Computed values

ωB97M-V//ωB97X-D3(BJ) gives gaseous HO2⁺ (triplet, cation of: hydroperoxyl radical) (remark: the singlet is spin-contaminated, so the true gap may differ much) an electronic energy of the singlet state with respect to the triplet state of 0.27 eV.

PBE0-D3(BJ)//ωB97X-D3(BJ) gives gaseous RuMeF3 (name: trifluoro(methyl)ruthenium) (remark: a ground state's spin is unsure) an electronic energy of the singlet state with respect to the triplet state of 0.19 eV.

ωB97M-V//ωB97X-D3(BJ) gives gaseous Ir(CO)(N2)⁺ (triplet, cation of: carbonyl(dinitrogen)iridium) (remark: the singlet is spin-contaminated, so the true gap is probably about twice this) an electronic energy of the singlet state with respect to the triplet state of 0.22 eV.

B2GP-PLYP-D3(BJ)//ωB97X-D3(BJ) predicts that gaseous MoCl5(AsH3)⁻ (triplet, anion of: (arsine)pentachloromolybdenum) (remark: the singlet is spin-contaminated, so the true gap is probably about twice this) has an electronic energy of the singlet state with respect to the triplet state of 0.36 eV.

B2GP-PLYP-D3(BJ)//ωB97X-D3(BJ) predicts that gaseous WCl4(OH)⁻ (triplet, anion of: tetrachloro(hydroxo)tungsten) (remark: the singlet is spin-contaminated, so the true gap is probably about twice this) has an electronic energy of the singlet state with respect to the triplet state of 0.35 eV.

B2GP-PLYP-D3(BJ)//ωB97X-D3(BJ) predicts that gaseous CuO2⁻ (triplet, anion of: copper dioxide) (remark: the singlet is spin-contaminated, so the true gap is probably about twice this) has an electronic energy of the singlet state with respect to the triplet state of 0.08 eV.

ωB97M-V//ωB97X-D3(BJ) predicts that gaseous OsMe3⁺ (triplet, cation of: trimethylosmium) (remark: the singlet is spin-contaminated, so the true gap is probably about twice this) has an electronic energy of the singlet state with respect to the triplet state of 0.33 eV.

ωB97M-V//ωB97X-D3(BJ) gives gaseous VO(NH2)2⁻ (triplet, anion of: diamidooxovanadium) (remark: the singlet is spin-contaminated, so the true gap may differ much) an electronic energy of the singlet state with respect to the triplet state of 0.25 eV.

PBE0-D3(BJ)//ωB97X-D3(BJ) gives gaseous Rh(O2CH) (name: (formato)rhodium) (remark: the singlet is spin-contaminated, so the true gap may differ much) an electronic energy of the singlet state with respect to the triplet state of 0.31 eV.

PBE0-D3(BJ)//ωB97X-D3(BJ) predicts that gaseous TiCl2(NEt2)⁻ (triplet, anion of: dichloro(diethylamido)titanium) (remark: the singlet is spin-contaminated, so the true gap may differ much) has an electronic energy of the singlet state with respect to the triplet state of 0.30 eV.

ωB97M-V//ωB97X-D3(BJ) gives gaseous V(SH)3 (name: tris(sulfanyl)vanadium) (remark: the singlet is spin-contaminated, so the true gap is probably about twice this) an electronic energy of the singlet state with respect to the triplet state of 0.46 eV.

B2GP-PLYP-D3(BJ)//ωB97X-D3(BJ) predicts that gaseous IrCl(PF3) (name: chloro(trifluorophosphine)iridium) (remark: the singlet is spin-contaminated, so the true gap may differ much) has an electronic energy of the singlet state with respect to the triplet state of 0.14 eV.

ωB97M-V//ωB97X-D3(BJ) predicts that gaseous Rh(hfac) (name: (hexafluoroacetylacetonato)rhodium) (remark: the singlet is spin-contaminated, so the true gap may differ much; a ground state's spin is unsure) has an electronic energy of the singlet state with respect to the triplet state of 0.04 eV.

ωB97M-V//ωB97X-D3(BJ) gives gaseous Si(NHtBu)⁻ (triplet, anion of: (tert-butylamido)silicon) (remark: the singlet is spin-contaminated, so the true gap may differ much; a ground state's spin is unsure; the ion is at best metastable) an electronic energy of the singlet state with respect to the triplet state of 0.01 eV.

B2GP-PLYP-D3(BJ)//ωB97X-D3(BJ) predicts that gaseous WClBr4⁻ (triplet, anion of: tetrabromochlorotungsten) (remark: the singlet is spin-contaminated, so the true gap is probably about twice this) has an electronic energy of the singlet state with respect to the triplet state of 0.33 eV.

PBE0-D3(BJ)//ωB97X-D3(BJ) gives gaseous Ni(EtCp)⁺ (triplet, cation of: (ethylcyclopentadienyl)nickel) (remark: the singlet is spin-contaminated, so the true gap is probably about twice this; a ground state's spin is unsure) an electronic energy of the singlet state with respect to the triplet state of 0.34 eV.

B2GP-PLYP-D3(BJ)//ωB97X-D3(BJ) gives gaseous RhOI2⁺ (triplet, rearranged, cation of: diiodooxorhodium) (remark: the singlet is spin-contaminated, so the true gap is probably about twice this) an electronic energy of the singlet state with respect to the triplet state of 0.11 eV.

ωB97M-V//ωB97X-D3(BJ) predicts that gaseous MoCl4(OEt)⁻ (triplet, anion of: tetrachloro(ethoxo)molybdenum) (remark: the singlet is spin-contaminated, so the true gap is probably about twice this) has an electronic energy of the singlet state with respect to the triplet state of 0.34 eV.

PBE0-D3(BJ)//ωB97X-D3(BJ) predicts that gaseous Ti(OiPr)⁻ (triplet, anion of: isopropoxotitanium) (remark: the singlet is spin-contaminated, so the true gap is probably about twice this) has an electronic energy of the singlet state with respect to the triplet state of 0.38 eV.

r²SCAN-D4//ωB97X-D3(BJ) gives gaseous Rh(EtCp) (name: (ethylcyclopentadienyl)rhodium) (remark: the singlet is spin-contaminated, so the true gap is probably about twice this) an electronic energy of the singlet state with respect to the triplet state of 0.23 eV.

B2GP-PLYP-D3(BJ)//ωB97X-D3(BJ) gives gaseous WCpH2⁻ (triplet, anion of: (cyclopentadienyl)dihydridotungsten) (remark: the singlet is spin-contaminated, so the true gap may differ much) an electronic energy of the singlet state with respect to the triplet state of 0.19 eV.

ωB97M-V//ωB97X-D3(BJ) predicts that gaseous SeI⁺ (triplet, cation of: selenium monoiodide) (remark: the singlet is spin-contaminated, so the true gap is probably about twice this) has an electronic energy of the singlet state with respect to the triplet state of 0.27 eV.

ωB97M-V//ωB97X-D3(BJ) predicts that gaseous W(O)H2 (name: dihydridooxotungsten) (remark: the singlet is spin-contaminated, so the true gap is probably about twice this) has an electronic energy of the singlet state with respect to the triplet state of 0.30 eV.

ωB97M-V//ωB97X-D3(BJ) predicts that gaseous MoCl3(OtBu) (name: (tert-butoxo)trichloromolybdenum) (remark: the singlet is spin-contaminated, so the true gap is probably about twice this) has an electronic energy of the singlet state with respect to the triplet state of 0.32 eV.